Computed values

[PBEsol] As1 Ga4 Sb3 (P3m1), fixed In4AsSb3 cell: computed energy gap = 0.00 eV [measured: unstrained GaAs0.25Sb0.75 (alloy, F-43m): band gap = 0.68 eV (polycrystal, 300 K, optical)]
[HSE06] Ag4 Rh1 (I4/m): computed energy gap = 0.00 eV
[HSE06] Mg1 N4 Ti1 Zn1 Zr1 (P2/m): computed energy gap = 1.79 eV
[DD-r2SCANH+SOC] Cl1 K2 O6 Y1 (Fm-3m): computed energy gap = 3.98 eV